DFT results

CuAlP₂S₆ (space group R3) by HSE06 → calculated Eg^dir 3.37 eV, calculated band gap including spin-orbit coupling 3.22 eV
KMgBe2F8 (space group P-1) by HSE06 → calculated Eg^dir 2.97 eV
perovskite gadolinium indate by HSE06 → calculated Eg^dir 4.23 eV
KScSnF₆ (space group P3) by HSE06 → calculated Eg^dir 6.01 eV, calculated band gap including spin-orbit coupling 5.74 eV, calculated minimum direct band gap with spin-orbit coupling 5.97 eV